Simulation summary

Within GGA-PBEsol, monoclinic Si2GeC3 [Cm] (Cm order with 36% unlike pairs) is found to have an energy relative to the Cm order with 50% unlike pairs of 5.085 meV/atom.
Within PET-OMat-S (machine-learned potential), triclinic Ti4CoNi3 [P-1] (P-1 order with 38% unlike pairs) is found to have an energy relative to the Cm order with 50% unlike pairs of -3.623 meV/atom.
Within r2SCAN meta-GGA, monoclinic Li3AsSSe3 [Cm] (remark: doubtful: a label or description may not fit the structure that was computed) is found to have an energy relative to the Cm order with 50% unlike pairs of -0.120 meV/atom.
trigonal BaMg2AsBi [P3m1] was studied in r2SCAN meta-GGA, where its energy relative to the Cm order with 50% unlike pairs equals 0.000 meV/atom.
triclinic ordered SnSe0.25S0.75 [P-1] was studied in rev-vdW-DF2, where its energy relative to the Cm order with 50% unlike pairs equals -1.989 meV/atom.
monoclinic ordered SnS0.5Se1.5 [Cm] (Cm order with 46% unlike pairs) was studied in SevenNet-l3i5+D3(BJ) (machine-learned potential), where its energy relative to the Cm order with 50% unlike pairs equals 0.610 meV/atom.
Within DFT-LDA, Ag2CdGeSeTe3 [Ama2] (remark: doubtful: it includes the strain energy of another functional's geometry) is found to have an energy relative to the Cm order with 50% unlike pairs of 5.629 meV/atom.
triclinic ordered Ga0.375Al0.625As [P1] was studied in r2SCAN meta-GGA, where its energy relative to the Cm order with 50% unlike pairs equals 0.264 meV/atom.
Li2PbGeS3Se [Cc] was studied in r2SCAN meta-GGA, where its energy relative to the Cm order with 50% unlike pairs equals 0.704 meV/atom.
monoclinic Ag2CdSiSeTe3 [Cm] (P1 order with 50% unlike pairs) was studied in r2SCAN meta-GGA (remark: doubtful: the differences between the cells may be largely numerical noise or rounding), where its energy relative to the Cm order with 50% unlike pairs equals 0.086 meV/atom.
Within HSE06+D3, triclinic In4TeSeS2 [P1] (Cm order with 30% unlike pairs) is found to have an energy relative to the Cm order with 50% unlike pairs of 9.250 meV/atom.
Within GGA-PBEsol, Cu2ZnGeTe3Se [Cm] (P1 order with 50% unlike pairs) is found to have an energy relative to the Cm order with 50% unlike pairs of 0.094 meV/atom.